First-principles data

Compound	Space group	System	Functional	Remark	Result
Ga2PSb	C2/m	-	r2SCAN	-	c 7.068 Å; ρ 6.038 g/cm³; average nearest-neighbor distance 2.635 Å; average distance d_avg from P to the 6 nearest atoms 2.544 Å
Te	P3121	Cu substituting for Te, 1 in 27	r2SCAN	-	c 5.778 Å; average nearest-neighbor distance at the 2-coordinate dopant site 2.655 Å; per-atom volume change ΔV/V0 -3.996 %
SnPtSe4	P-3m1	Al substituting for Pt, 25% Al	r²SCAN+D3(BJ)	doubtful	c 22.82 Å
TiNbC	R3m	phosphorus at the carbon position (site 2 of 2), 1 out of 8	r2SCAN	-	c 15.27 Å; average nearest-neighbor distance at the 6-coordinate dopant site 2.341 Å; per-atom volume change ΔV/V0 3.263 %
CaMo₆S₈	R-3	iodine at the sulfur position (next to 1 Ca and 3 Mo), doped with 6.25% iodine	r2SCAN	-	c 11.04 Å; average nearest-neighbor distance at the 4-coordinate dopant site 2.908 Å; per-atom volume change ΔV/V0 6.430 %
Pb₄SnSe₂Te₃	Fmm2	-	r2SCAN	-	c 31.98 Å
distrontium stannate	P4₂/ncm	tantalum at the tin position, 1 out of 4	r2SCAN	doubtful	c 12.54 Å; per-atom volume change ΔV/V0 1.301 %
Ag₂ZnCl₄	I-4	selenium at the chlorine position, doped with 3.12% selenium	r2SCAN	-	c 11.07 Å; average nearest-neighbor distance at the 3-coordinate dopant site 2.469 Å; per-atom volume change ΔV/V0 -0.378 %
TiCo₄Al₅	P4/mmm	palladium at the cobalt position (site 2 of 2), 1 out of 16	r2SCAN	doubtful: two programs disagree under PBEsol	c 15.51 Å
NaIn₂BiI₆	R3	bromine at the iodine position (site 1 of 2), doped with 16.7% bromine	HSE06	-	c 21.41 Å; average nearest-neighbor distance at the 4-coordinate dopant site 3.189 Å; per-atom volume change ΔV/V0 -3.331 %
InGa4P5	R3m	Zn substituting for Ga (site 2 of 4), 25% Zn	r2SCAN	doubtful: two programs disagree under PBEsol	c 48.22 Å
ferroelectric LiTaO3	R3c	Ge substituting for Li, 1 in 8	r2SCAN	doubtful	c 13.78 Å